First-principles data

According to DFT-HSE06, neutral Ge$_{i}$ in hexagonal Nb$_5$Ge$_3$ (cell size N$_{atoms}$ = 32) has a DOS within ~0.4 eV of E$_F$ of 0.447 states/eV per atom.
According to HISS+SOC, YFeRuAsP (space group C2) has a DOS within ~0.4 eV of E$_F$ of 0.240 states/eV per atom and an alloy formation enthalpy from the I4mm parent compounds YRu$_2$AsP and YFe$_2$AsP of 28.06 meV per atom.
At the MVS level, Sc2Fe3Ir (space group R-3m) shows a DOS within ~0.4 eV of E$_F$ of 0.439 states/eV per atom, a spin polarization near E$_F$ of -19.75 % and a maximum local spin moment of 2.785 Bohr magnetons.
According to vdW-DF-C09, Au substituting for Cu in PdCuF6 (space group R-3) (1 in 4) (remark: doubtful: a missing or small moment may come from starting with too little spin, or none) has a DOS within ~0.4 eV of E$_F$ of 0.463 states/eV per atom, a spin polarization near E$_F$ of -43.14 % and a total magnetic moment per cell of 2.506 Bohr magnetons.
According to DFT-r2SCAN, Ti$_3$Cu$_2$Al (space group P4/mmm) has a DOS within ~0.4 eV of E$_F$ of 0.998 states/eV per atom.
According to HISS, Sc4AsSe4 (space group I4/m) has a DOS within ~0.4 eV of E$_F$ of 0.255 states/eV per atom.
At the HISS level, neutral V$_{Ni}$ (next to 4 Fe, 4 Ni and 4 Pt) in Fe$_2$Pt$_3$Ni$_3$ (space group I4$_1$22) (cell size N$_{atoms}$ = 32) shows a DOS within ~0.4 eV of E$_F$ of 0.249 states/eV per atom, a spin polarization near E$_F$ of -18.62 %, a total magnetic moment per cell of 41.1 Bohr magnetons and a maximum local spin moment of 3.541 Bohr magnetons.
At the DFT (LDA) level, Y6In2CO (space group Fm-3m) shows a DOS within ~0.4 eV of E$_F$ of 0.412 states/eV per atom.
According to rev-vdW-DF2, ordered ZrI$_2$Br$_{0.5}$Cl$_{0.5}$ (space group Pm) has a DOS within ~0.4 eV of E$_F$ of 0.600 states/eV per atom and an alloy formation enthalpy from the Amm2 parent compounds ZrI$_2$Cl and ZrI$_2$Br of 0.262 meV per atom.
At the rev-vdW-DF2 level, Cd substituting for Ag (next to 6 Ag and 6 Pt) in Pt2Ag3 (space group R-3m) (1 in 21) shows a DOS within ~0.4 eV of E$_F$ of 0.396 states/eV per atom.
According to SCAN+rVV10, Zr$_2$RuGa$_8$ (space group P4/mmm) has a DOS within ~0.4 eV of E$_F$ of 0.352 states/eV per atom.
At the OFR2 level, MoPd$_6$Al (space group P4/mmm) shows a DOS within ~0.4 eV of E$_F$ of 0.622 states/eV per atom, a spin polarization near E$_F$ of 23.56 % and a maximum local spin moment of 0.690 Bohr magnetons.
According to r²SCAN+rVV10, Ta$_3$WS$_7$Se (space group Cm) has a DOS within ~0.4 eV of E$_F$ of 0.485 states/eV per atom.
According to DFT-r2SCAN, SrRu2IrGa4 (space group R-3m) has a DOS within ~0.4 eV of E$_F$ of 0.487 states/eV per atom.
According to DFT-PBEsol, Hf$_{Sc}$ in cubic ScN (6.25% Hf doping) has a DOS within ~0.4 eV of E$_F$ of 0.071 states/eV per atom.
According to DFT-PBEsol, SrPd$_2$GeP (space group I4mm) has a DOS within ~0.4 eV of E$_F$ of 0.484 states/eV per atom.
At the optB88-vdW level, ScAuAl (space group P-62c) shows a DOS within ~0.4 eV of E$_F$ of 0.476 states/eV per atom.
At the DFT-r2SCAN level, Rh$_{Co}$ (site 1 of 2) in RuCo$_4$Cu$_9$ (space group P-6m2) (8.33% Rh doping) shows a DOS within ~0.4 eV of E$_F$ of 0.590 states/eV per atom, a spin polarization near E$_F$ of -33.11 %, a total magnetic moment per cell of 21.95 Bohr magnetons and a maximum local spin moment of 1.927 Bohr magnetons.
According to DFT-PBEsol, Ba$_2$MgAl$_7$ (space group P-4m2) has a DOS within ~0.4 eV of E$_F$ of 0.301 states/eV per atom.
At the DFT (LDA) level, substitutional vanadium on the Cr site in BaCrS$_3$ (space group P6$_3$/mmc) (sublattice concentration 1/6) shows a DOS within ~0.4 eV of E$_F$ of 0.546 states/eV per atom, a spin polarization near E$_F$ of 50.67 %, a total magnetic moment per cell of 9.357 Bohr magnetons and a maximum local spin moment of 1.926 Bohr magnetons.
According to DFT-r2SCAN, DyWB$_4$ (space group Pbam) has a DOS within ~0.4 eV of E$_F$ of 0.314 states/eV per atom, a spin polarization near E$_F$ of -56.64 % and a maximum local spin moment of 4.824 Bohr magnetons.
At the HISS level, Mg2Sc3Ag3 (space group P-1) shows a DOS within ~0.4 eV of E$_F$ of 0.500 states/eV per atom.
According to DFT-PBEsol, Al$_{Zn}$ (4-fold site) in Ba$_2$AgZn$_3$Sb$_4$ (space group C222) (sublattice concentration 1/9) has a DOS within ~0.4 eV of E$_F$ of 0.261 states/eV per atom.
According to rVV10, neutral Zr$_{Hf}$ in Hf$_2$ZrSn$_2$Se$_{10}$ (space group P-1) (cell size N$_{atoms}$ = 30) has a DOS within ~0.4 eV of E$_F$ of 0.310 states/eV per atom.